Crystal; Symmetry; Method; Calculated widest gap near the Fermi level [eV]; Calculated gap between filled and empty levels [eV]
Hf2BiLiO6; R3, no. 146; HSE06@PBE; 4.192; 4.192